crystal & symmetry & case & method & density of states N(E) averaged over approximately EF ± 0.4 eV [states/eV per atom] \\
\hline
SnSbAs2 & R3m & Bi substituting for Sn, 25% Bi & rVV10 & 0.418 \\
Ag6InSb & #123 & In_i^{×}, supercell size: 32 atoms & PBEsol & 0.275 \\
BaCaPd10 & Pmmm & neutral Ba interstitial, 24-atom cell & v2-sregTM & 0.767 \\
MgIr3 & #139 & H_i^{×}, supercell size: 32 atoms & r²SCAN & 0.598 \\